Simulation summary

GGA-PBEsol predicts that the band of the skeletal bend at C bonded to O, two Ru and W (mixed with the skeletal bend at C bonded to O and W; skeletal bend at W bonded to five C and four Ru; the highest in wavenumber of 3 such; one mode per cell) at the reacting site before the step W(CO)5* → W(CO)4* + CO* (earlier: W(CO)6 dissociates at its bond to CO) on pristine Ru(0001) slab (1.0 nm² cell) (remark: not checked against measurements) has an IR intensity per cell with the field normal to the surface of 23 km/mol. GGA-PBEsol gives the band of the Si-O stretch of OH bonded to Hf and Si (one mode per cell) at the reacting site after the step Ge-O-H* + Hf(NMe2)4 → Ge-O-Hf(NMe2)3* + HNMe2 (earlier: GeCl4 binds at O-H and loses Cl as HCl, then H2O replaces the grafted group's Cl with OH, releasing HCl (three times)) on OH-terminated α-cristobalite SiO2(101) with 4.9 single Si-OH groups per nm² (1.6 nm² cell) (remark: not checked against measurements; the product may have lower forms) an IR intensity per cell with the field normal to the surface of 110 km/mol. rev-vdW-DF2 gives the band of the symmetric Hf-N stretch of N bonded to two C and Hf (mixed with the rock of CH3 bonded to N; symmetric N-C stretch of CH3 bonded to N; one mode per cell) at the reacting site after the step O-H* + Hf(NMe2)4 → O-Hf(NMe2)3* + HNMe2 on Si0.5Ge0.5(100) bearing OH at the Si end and H at the Ge end of each dimer, zigzagging along the dimer row (1.2 nm² cell) (remark: not checked against measurements; one random arrangement of the alloy; the product may have lower forms) an IR intensity per cell with the field normal to the surface of 6.1 km/mol. GGA-PBEsol gives the band of the wag of SH2 bonded to Zn (mixed with the rock of SH2 bonded to Zn; the higher in wavenumber of 2 such; 2 modes per cell) at the reacting site before the step S-H* + MoO2Cl2 → S-MoO2Cl* + HCl on zincblende ZnS(110) surface with one H2S adsorbed per surface Zn atom and 1/3 of the molecules dissociated to SH + H (1.2 nm² cell) (remark: not checked against measurements) an IR intensity per cell with the field normal to the surface of 0.0 km/mol. r²SCAN+rVV10 predicts that the band of the torsion of OH bonded to Hf (mixed with the motion of the slab's own bonds; one mode per cell) at the reacting site before the step O-H* + SiCl4 → O-SiCl3* + HCl on hydroxylated m-HfO2(-111) (2.3 terminal OH and 2.3 μ-OH per nm²) (1.3 nm² cell) (remark: not checked against measurements; less sure, as it couples to atoms that were held) has an IR intensity per cell with the field normal to the surface of 21 km/mol. GGA-PBEsol gives the band of the Ga-O stretch of O bonded to Ga and Si (mixed with the Si-O stretch of O bonded to Ga and Si; 2 modes per cell) at the reacting site after the step O-H* + O-SiH2(NHtBu)* → (O)2SiH2* + tBuNH2 (earlier: SiH2(NHtBu)2 binds at O-H and loses NHtBu as tBuNH2) on amorphous InGaZnO4 with 6.9 OH/nm² (1.2 nm² cell) (remark: not checked against measurements; one small patch, and a learned potential made the glass; the product may have lower forms; rough, from few k-points) an IIR per cell (in-plane, x + y) of 74 km/mol. r²SCAN+rVV10 predicts that the band of the bend of IrH bonded to 9 Ir (the higher in wavenumber of 2 such; one mode per cell) at the reacting site before the step C5H5* + H* → CpH (earlier: CpH dissociates at a bond to H) on pristine Ir(111) slab (1.0 nm² cell) (remark: not checked against measurements) has an IR intensity per cell with the field normal to the surface of 0.1 km/mol. rev-vdW-DF2 predicts that the band of the free N-H stretch of weakly hydrogen-bonded NH2 bonded to Si (one mode per cell) at the reacting site before the step N-HfCl2(NH2)* + NH3 → N-HfCl(NH2)2* + HCl (earlier: HfCl4 binds at N-H and loses Cl as HCl, then NH3 replaces the grafted group's Cl with NH2, releasing HCl) on β-Si3N4(0001) with 6.0 NH2 and 6.0 NH per nm² (1.5 nm² cell) (remark: not checked against measurements) has an IR intensity per cell with the field normal to the surface of 0.9 km/mol. rev-vdW-DF2 predicts that the band of the symmetric N-C stretch of CH3 bonded to N (the lower in wavenumber of 2 such; one mode per cell) at the reacting site after the step Hf(NMe2)4 → Hf(NMe2)3* + NMe2* on bare Ge(100), with buckled dimers (p(2×2)) (1.3 nm² cell) (remark: not checked against measurements; the product may have lower forms) has an IR intensity per cell with the field normal to the surface of 1.6 km/mol. rev-vdW-DF2 gives the band of the bend of OH bonded to Hf and two Zr (mixed with the bend of OH bonded to two Zr; the higher in wavenumber of 2 such; one mode per cell) at the reacting site after the step O-H* + HfCl4 → O-HfCl3* + HCl on hydroxylated m-ZrO2(001) surface at a bridging OH coverage of 7.5 nm⁻² (1.1 nm² cell) (remark: not checked against measurements; the product may have lower forms) an IR intensity per cell with the field normal to the surface of 60 km/mol. GGA-PBEsol gives the band of the symmetric N-H stretch of weakly hydrogen-bonded NH2 bonded to Al (2 modes per cell) at the reacting site before the step N-H* + N-Hf(NH2)3* → (N)2Hf(NH2)2* + NH3 (earlier: HfCl4 binds at N-H and loses Cl as HCl, then NH3 replaces the grafted group's Cl with NH2, releasing HCl (three times)) on AlN(10-10), with one NH2 on each top Al and one H on each top N (0.9 nm² cell) (remark: not checked against measurements; another conformer than in r2SCAN+rVV10; rough, from few k-points) an IIR per cell (in-plane, x + y) of 100 km/mol. GGA-PBEsol gives the band of the Al-O stretch of OH bonded to Al (mixed with the bend of OH bonded to Al; the 2nd highest in wavenumber of 3 such; one mode per cell) on amorphous Al2O3 with 7.2 OH per nm² (1.1 nm² cell) (remark: not checked against measurements; one small patch, and a learned potential made the glass) an IR intensity per cell with the field normal to the surface of 0.6 km/mol.